DFT results

When the Tc(Si) defect in β-Si₃N₄ (total magnetic moment 1 μB for q = 0 and 0 μB for q = -1) is calculated with DD-r2SCAN (remark: such values missed their lab check), the relaxation energy (charge 0, from the geometry of charge -1) is 0.68 eV, the Huang Rhys factor (charge 0, from the geometry of charge -1) is 12, the effective phonon energy (charge 0, along the 0/-1 configuration coordinate) is 45 meV, the relaxation energy (charge -1, from the geometry of charge 0) is 0.70 eV, the Huang Rhys factor (charge -1, from the geometry of charge 0) is 12 and the effective phonon energy (charge -1, along the 0/-1 configuration coordinate) is 46 meV.

When the N(C)-O(C) associate in 4H-SiC (P6₃mc) (C h site and C k site, spin polarization 0 μB at q=+1, 1 μB at q=0, metastable atomic arrangement at q=+1) is calculated with DD-r2SCAN (remark: one charge is never the lowest (negative U); from an extrapolated curve; such values missed their lab check), the relaxation energy (charge 0, from the geometry of charge +1) is 0.96 eV and the Huang Rhys factor (charge 0, from the geometry of charge +1) is 25.

When Sr on Zr's site in monoclinic ZrO2 (P21/c) (net spin 0 μB at charge 0 and 1 μB at charge -1, in a metastable form at charge -1) is calculated with HISS (remark: one charge is never the lowest (negative U); such values missed their lab check), the relaxation energy (charge -1, from the geometry of charge 0) is 4.02 eV.

We ran r2SCAN on the Ti(Ga)-V(O) associate in monoclinic Ga₂O₃ (CN(Ga site) = 6 O at 2.00 Å on average, CN(O site) = 4 Ga at 2.01 Å on average, total moment 1 μ_B in the +2 charge state and 0 μ_B in the +1 charge state, using the metastable structure of the +1 charge state) (remark: one charge is never the lowest (negative U); it has rearranged away from the named sites; the pair isn't bound at some charges; from an extrapolated curve; such values missed their lab check) and found that its relaxation energy (charge +1, from the geometry of charge +2) is 2.65 eV.

When the Mg(Al)-Hᵢ associate in alpha-Al₂O₃ (R-3c) (net spin moment: 1 μB for charge -1, 0 μB for charge -2, metastable defect configuration for charge -1) is calculated with HSE06 (remark: one charge is never the lowest (negative U); the pair isn't bound at some charges; such values missed their lab check), the relaxation energy (charge -1, from the geometry of charge -2) is 2.50 eV, the Huang Rhys factor (charge -1, from the geometry of charge -2) is 43, the effective phonon energy (charge -1, along the -1/-2 configuration coordinate) is 53 meV, the relaxation energy (charge -2, from the geometry of charge -1) is 2.45 eV, the Huang Rhys factor (charge -2, from the geometry of charge -1) is 42 and the effective phonon energy (charge -2, along the -1/-2 configuration coordinate) is 54 meV.

When Nb on Ga's site in zinc-blende GaP (F-43m) (net spin 2 μB at charge 0 and 1 μB at charge -1) is calculated with DD-r2SCAN (remark: the spin is unsure; such values missed their lab check), the relaxation energy (charge 0, from the geometry of charge -1) is 0.08 eV, the Huang Rhys factor (charge 0, from the geometry of charge -1) is 3.1, the effective phonon energy (charge 0, along the 0/-1 configuration coordinate) is 23 meV, the relaxation energy (charge -1, from the geometry of charge 0) is 0.08 eV, the Huang Rhys factor (charge -1, from the geometry of charge 0) is 3.0 and the effective phonon energy (charge -1, along the 0/-1 configuration coordinate) is 23 meV.

We ran HSE06 on the N(C) defect in cubic diamond (C) (total magnetic moment 0 μB for q = +1 and 1 μB for q = 0) (remark: such values missed their lab check) and found that its relaxation energy (charge +1, from the geometry of charge 0) is 1.36 eV, its Huang Rhys factor (charge +1, from the geometry of charge 0) is 13, its effective phonon energy (charge +1, along the +1/0 configuration coordinate) is 101 meV, its relaxation energy (charge 0, from the geometry of charge +1) is 1.30 eV, its Huang Rhys factor (charge 0, from the geometry of charge +1) is 15 and its effective phonon energy (charge 0, along the +1/0 configuration coordinate) is 87 meV.

We ran HSE06 on Ga on Si's site next to In on Si's site in diamond cubic Si (Fd-3m) (net spin 1 μB at charge -1 and 0 μB at charge -2) (remark: the pair isn't bound at some charges; such values missed their lab check) and found that its relaxation energy (charge -1, from the geometry of charge -2) is 0.18 eV, its Huang Rhys factor (charge -1, from the geometry of charge -2) is 8.0, its effective phonon energy (charge -1, along the -1/-2 configuration coordinate) is 22 meV, its relaxation energy (charge -2, from the geometry of charge -1) is 0.19 eV, its Huang Rhys factor (charge -2, from the geometry of charge -1) is 7.4 and its effective phonon energy (charge -2, along the -1/-2 configuration coordinate) is 25 meV.

We ran r2SCAN on the Mg(Ga)-V(Ga) associate in wurtzite GaN (P6₃mc) (total magnetic moment 3 μB for q = -1 and 2 μB for q = -2) (remark: the spin is unsure; the pair isn't bound at some charges; such values missed their lab check) and found that its relaxation energy (charge -1, from the geometry of charge -2) is 0.36 eV, its Huang Rhys factor (charge -1, from the geometry of charge -2) is 8.3, its effective phonon energy (charge -1, along the -1/-2 configuration coordinate) is 33 meV, its relaxation energy (charge -2, from the geometry of charge -1) is 0.38 eV, its Huang Rhys factor (charge -2, from the geometry of charge -1) is 8.2 and its effective phonon energy (charge -2, along the -1/-2 configuration coordinate) is 36 meV.

When the Zn(Y) defect in cubic Y₂O₃ (Ia-3) (6-fold O-coordinated Y site, mean distance 2.28 Å, total magnetic moment 1 μB for q = -2 and 0 μB for q = -3) is calculated with HSE06 (remark: it has rearranged away from the named sites; one charge is never the lowest (negative U); such values missed their lab check), the relaxation energy (charge -2, from the geometry of charge -3) is 1.46 eV, the Huang Rhys factor (charge -2, from the geometry of charge -3) is 38, the effective phonon energy (charge -2, along the -2/-3 configuration coordinate) is 34 meV, the relaxation energy (charge -3, from the geometry of charge -2) is 1.31 eV, the Huang Rhys factor (charge -3, from the geometry of charge -2) is 40 and the effective phonon energy (charge -3, along the -2/-3 configuration coordinate) is 28 meV.

When the Te(O) defect in wurtzite ZnO (P6₃mc) (total magnetic moment 0 μB for q = +2 and 1 μB for q = +1) is calculated with HISS (remark: a lower electronic state was found; such values missed their lab check), the relaxation energy (charge +2, from the geometry of charge +1) is 1.65 eV and the relaxation energy (charge +1, from the geometry of charge +2) is 2.12 eV.

We ran DD-r2SCAN on the Ca(Hf)-Fᵢ associate in monoclinic HfO₂ (P2₁/c) (total magnetic moment 0 μB for q = -1 and 1 μB for q = -2) (remark: the same atoms are lower as another defect; a lower electronic state was found; it has rearranged away from the named sites; one charge is never the lowest (negative U); from an extrapolated curve; such values missed their lab check) and found that its relaxation energy (charge -2, from the geometry of charge -1) is 4.39 eV and its Huang Rhys factor (charge -2, from the geometry of charge -1) is 120.